r2SCAN+rVV10 run on NiBi (space group Cmcm), Fe substituting for Ni, 1 in 12 finished: density of states within about 0.4 eV of the Fermi level = 0.643 states/eV per atom, spin polarisation near the Fermi level = -9.86 %, net spin moment of the cell = 3.12 μB, largest spin moment on one atom = 2.915 μB
DFT (PBEsol) run on tetragonal HfZr2Ga2 (space group P4/mbm), Zn_Ga, 1 in 12 finished: density of states within about 0.4 eV of the Fermi level = 1.063 states/eV per atom
hybrid DFT (HSE06) run on orthorhombic Y2PtSi3 (space group Fmmm), Lu_Y (next to 4 Pt and 8 Si), 1 in 8 finished: density of states within about 0.4 eV of the Fermi level = 0.294 states/eV per atom
MS1 run on hexagonal La3Ga (space group P63/mmc), Si_Ga, 1 in 6 finished: density of states within about 0.4 eV of the Fermi level = 0.979 states/eV per atom
v2-sregTM run on cubic indium(II) telluride (InTe) (space group Fm-3m), Sc_In, 1 in 16 finished: density of states within about 0.4 eV of the Fermi level = 0.444 states/eV per atom
r2SCAN+SOC run on orthorhombic Ta4WMo3 (space group Pmmm), neutral V_Mo (site 2 of 2), 32-atom cell finished: density of states within about 0.4 eV of the Fermi level = 0.807 states/eV per atom
DFT (PBEsol) run on rhombohedral NaFe2BiO6 (space group R3), neutral V_Bi, 40-atom cell (remark: doubtful: the moment doesn't fit the electron count, so bands are partly filled on this k-mesh) finished: density of states within about 0.4 eV of the Fermi level = 0.399 states/eV per atom, spin polarisation near the Fermi level = -7.35 %, net spin moment of the cell = 23.8 μB, largest spin moment on one atom = 2.310 μB
DFT (PBEsol) run on trigonal Ag5Pb2O6 (space group P-31m), Cl_O, 1 in 12 finished: density of states within about 0.4 eV of the Fermi level = 0.125 states/eV per atom
hybrid DFT (HSE06) run on Mg2Pd5P2 (space group P4/mmm) finished: density of states within about 0.4 eV of the Fermi level = 0.180 states/eV per atom
DFT (r2SCAN) run on orthorhombic La2Pd4Sn3Ge (space group C222), Mg_Sn (4-fold site), 1 in 9 finished: density of states within about 0.4 eV of the Fermi level = 0.536 states/eV per atom
AM05 run on trigonal BaMgZn2Al2 (space group P-3m1), neutral Zn_i, 24-atom cell finished: density of states within about 0.4 eV of the Fermi level = 0.454 states/eV per atom
r2SCAN+rVV10 run on tetragonal Pd3Ni (space group P4/mmm), neutral Ni_Pd (next to 4 Ni and 8 Pd), 32-atom cell finished: density of states within about 0.4 eV of the Fermi level = 0.953 states/eV per atom, spin polarisation near the Fermi level = -46.10 %, net spin moment of the cell = 15.02 μB, largest spin moment on one atom = 1.103 μB
r2SCAN+rVV10 run on triclinic W2NCl8 (space group P-1), S_Cl (site 4 of 4), 1 in 24 (remark: doubtful: the average over energy may be far from the value at the Fermi level itself, and can even change the other way) finished: density of states within about 0.4 eV of the Fermi level = 0.383 states/eV per atom
hybrid DFT (HSE06) run on TiRh5As (space group P4/mmm), neutral Rh-on-Ti antisite, 28-atom cell finished: density of states within about 0.4 eV of the Fermi level = 0.598 states/eV per atom
HISS run on In5AlN4As2 (space group P3m1), Cd substituting for In (site 1 of 5), 1 in 15 finished: density of states within about 0.4 eV of the Fermi level = 0.105 states/eV per atom
r2SCAN+SOC run on La3CuN3 (space group P4/mmm), neutral N vacancy (next to 1 Cu), 28-atom cell finished: density of states within about 0.4 eV of the Fermi level = 0.275 states/eV per atom
hybrid DFT (HSE06) run on monoclinic NbTi5O12 (space group C2/m), neutral H_i, 36-atom cell finished: density of states within about 0.4 eV of the Fermi level = 0.363 states/eV per atom
HISS run on hexagonal Hf2Zr7 (space group P-62m), Ta_Zr (11-fold site), 1 in 21 finished: density of states within about 0.4 eV of the Fermi level = 0.771 states/eV per atom
r2SCAN-L run on hexagonal Ti4ZnN3 (space group P63/mmc), Al_Zn, 12.5% Al finished: density of states within about 0.4 eV of the Fermi level = 0.458 states/eV per atom
optPBE-vdW run on orthorhombic cobalt diselenide, Ni_Co, 1 in 8 finished: density of states within about 0.4 eV of the Fermi level = 0.718 states/eV per atom
DFT (PBEsol) run on tetragonal Pd3AuCu4Sn4 (space group I4mm) (remark: doubtful) finished: density of states within about 0.4 eV of the Fermi level = 0.412 states/eV per atom
SCAN+rVV10 run on monoclinic La3Cu2Zn7 (space group C2/m), Au_Cu, 1 in 6 finished: density of states within about 0.4 eV of the Fermi level = 0.544 states/eV per atom
DFT (r2SCAN) run on HfIrCoIn (space group F-43m), Fe substituting for Co, 1 in 8 finished: density of states within about 0.4 eV of the Fermi level = 0.374 states/eV per atom, spin polarisation near the Fermi level = 34.40 %, net spin moment of the cell = 7.796 μB, largest spin moment on one atom = 1.411 μB
MS1 run on ε-tetramanganese nitride finished: density of states within about 0.4 eV of the Fermi level = 0.844 states/eV per atom, spin polarisation near the Fermi level = -49.29 %, largest spin moment on one atom = 3.875 μB; vs experiment: ordered moment 3.53 μB (antiperovskite, powder, for Mn, 300 K, corner site Mn(I), neutron diffraction)
DFT (PBEsol) run on hexagonal Pd2InSb (space group P-6m2), Ga_Sb, 1 in 8 finished: density of states within about 0.4 eV of the Fermi level = 0.458 states/eV per atom
DFT (PBEsol) run on orthorhombic copper germanium sulphide (Cu2GeS3) (space group Imm2) finished: density of states within about 0.4 eV of the Fermi level = 0.141 states/eV per atom
hybrid DFT (HSE06) run on HfZrCTe (space group P63mc), neutral C interstitial, 32-atom cell finished: density of states within about 0.4 eV of the Fermi level = 0.241 states/eV per atom
hybrid DFT (HSE06) run on rhombohedral Ba3Cu3Si2 (space group R-3m), neutral V_Ba (18-fold site), 32-atom cell finished: density of states within about 0.4 eV of the Fermi level = 0.277 states/eV per atom
DFT (r2SCAN) run on orthorhombic Ag2CuAl4 (space group Imm2) finished: density of states within about 0.4 eV of the Fermi level = 0.317 states/eV per atom
DFT (LDA) run on orthorhombic Sr3Cu2O5 (space group Immm), F_O (site 2 of 3), 1 in 25 finished: density of states within about 0.4 eV of the Fermi level = 0.201 states/eV per atom
r2SCAN+SOC run on orthorhombic PtPdSi (space group Pnma), neutral Pd_Pt, 24-atom cell finished: density of states within about 0.4 eV of the Fermi level = 0.183 states/eV per atom
r2SCAN+D3(BJ)-ATM run on Ti5Ge3N (space group P63/mcm) finished: density of states within about 0.4 eV of the Fermi level = 0.535 states/eV per atom